DFT results

Within LAK on r2SCAN geometries, a Zn atom (neighbours O at 1.90, 1.97 and 2.06 Å; H at 1.63 Å; nearest metal Zn at 2.83 Å; 1.63 Å from the defect) at an O vacancy holding one H (charge +1; as H on metal; the missing O was bonded to 1 Ga and 2 Zn; nearest metals Zn at 1.7 Å, Zn at 1.9 Å, Ga at 2.4 Å, Zn at 2.8 Å and Zn at 2.8 Å) in amorphous gallium-zinc oxide (1:5 Ga:Zn) (remark: such values missed their lab check; a learned potential made the glass) is found to have a ⁶⁷Zn quadrupole coupling constant (C_Q) of 24.1 MHz and a quadrupole asymmetry parameter η of 0.16.